## orthorhombic Th4NiGe8 [No. 25]
PBEsol+DMFT at 600 K with a fixed double counting results
spectral weight on magnetic ions normalised to the total at the poorer edge of the DMFT energy gap, assigned 0 if there is no gap or a broad band sets it: 0.00 %

## chalcopyrite CdSnSb2
r²SCAN+rVV10 results
G: 20 GPa
elastic modulus: 52 GPa

## rhombohedral ScI3 (scandium triiodide) [No. 148]
the RPA on formation and cohesion (on r²SCAN's orbitals) results
ΔEf^RPA: -1.44 eV per atom
E_coh (RPA): 3.31 eV per atom
observed: formation enthalpy -1.378 eV/atom (298 K), cohesive energy 3.23 eV per atom (heats of formation)

## tetragonal MgBeSe2 [No. 122]
r²SCAN+rVV10 results
ΔEf: -1.16 eV per atom